Within PBEsol, AlGaNP [P3m1] (remark: doubtful) is found to have a C44 of 48.94 GPa, a Poisson's ratio from the Hill-averaged bulk and shear moduli of 0.288, a calculated Vickers hardness (empirical relation) of 8.236 GPa, an isotropic aggregate VP of 6.925 km s⁻¹, a transverse elastic wave velocity in the polycrystal of 3.780 km s⁻¹ and a θD from elastic constants of 504.4 K. Pb3SnTe3S [P4/mmm] was studied in MACE-MPA-0 (machine-learned potential), where its C44 equals 12.11 GPa, its highest Gamma-point phonon wavenumber of the calculated cell equals 202.6 cm^-1, its Poisson's ratio from the Hill-averaged bulk and shear moduli equals 0.278, its isotropic aggregate VP equals 3.027 km s⁻¹, its transverse elastic wave velocity in the polycrystal equals 1.679 km s⁻¹ and its θD from elastic constants equals 173.4 K. Within SevenNet-l3i5 (machine-learned potential), ZrHfCN [P3m1] is found to have a C44 of 99.06 GPa, a Poisson's ratio from the Hill-averaged bulk and shear moduli of 0.283, an isotropic aggregate VP of 6.387 km s⁻¹, a transverse elastic wave velocity in the polycrystal of 3.513 km s⁻¹ and a θD from elastic constants of 501.1 K. Si6Ge5Sn [P3m1] was studied in PET-OMat-S (machine-learned potential), where its C44 equals 41.25 GPa, its Poisson's ratio from the Hill-averaged bulk and shear moduli equals 0.223 and its calculated Vickers hardness (empirical relation) equals 6.998 GPa. IrSnO4 [I4_1md] was studied in MACE-MPA-0 (machine-learned potential), where its C44 equals 82.73 GPa, its Poisson's ratio from the Hill-averaged bulk and shear moduli equals 0.329, its isotropic aggregate VP equals 5.776 km s⁻¹, its transverse elastic wave velocity in the polycrystal equals 2.917 km s⁻¹ and its θD from elastic constants equals 426.0 K. Within PET-MAD-S 1.6+D3(BJ) (machine-learned potential), ordered LiCl0.6Br0.4 [R-3m] is found to have a C44 of 22.43 GPa, a Poisson's ratio from the Hill-averaged bulk and shear moduli of 0.226, an isotropic aggregate VP of 4.784 km s⁻¹, a transverse elastic wave velocity in the polycrystal of 2.845 km s⁻¹ and a θD from elastic constants of 359.9 K. Ga3PAsSb [P3m1] was studied in MACE-MPA-0 (machine-learned potential), where its C44 equals 27.96 GPa, its Poisson's ratio from the Hill-averaged bulk and shear moduli equals 0.280, its calculated Vickers hardness (empirical relation) equals 4.569 GPa, its isotropic aggregate VP equals 4.492 km s⁻¹, its transverse elastic wave velocity in the polycrystal equals 2.482 km s⁻¹ and its θD from elastic constants equals 283.0 K. HfTa2C3 [P-3m1] was studied in SevenNet-0 (machine-learned potential), where its C44 equals 176.7 GPa.